Simulation summary

The reaction SiF4(g) → SiF3* + F* (dissociative adsorption) at the two atoms of one dimer (bare Si and bare Si) on Cl-terminated Si(001)-2×1 (except at the reaction site) (2.36 nm² surface cell) was studied in transition-state theory on HSE06-D3(BJ)//r2SCAN+rVV10 (remark: r2SCAN+rVV10 missed its lab check on barriers), where its log10 of the first-order rate constant in s⁻¹ for barrier crossing from the adsorbed state at 800 °C equals 9.1 and its log10 of the first-order rate constant in s⁻¹ for barrier crossing from the adsorbed state at 1000 °C equals 9.4. The reaction O-HfCl3* + tBuOH → O-HfCl2(OtBu)* + HCl (co-reactant's ligand exchange; following O-H* + HfCl4 → O-HfCl3* + HCl; the grafted Hf is bonded to one O and one OH of the surface) on α-cristobalite SiO2(101) with single silanols (one OH per surface Si) at 4.9 per nm² (surface cell area 1.63 nm²) was studied in transition-state theory on ωB97M-V//r2SCAN+rVV10 (remark: r2SCAN+rVV10 missed its lab check on barriers; the products lie above the transition state), where its log₁₀ of the first-order rate constant for reaction from the adsorbed state, in s⁻¹, at 100 °C equals 0.1, its log₁₀ of the first-order rate constant for reaction from the adsorbed state, in s⁻¹, at 200 °C equals 2.7, its log₁₀ of the first-order rate constant for reaction from the adsorbed state, in s⁻¹, at 300 °C equals 4.3 and its log₁₀ of the first-order rate constant for reaction from the adsorbed state, in s⁻¹, at 400 °C equals 5.5.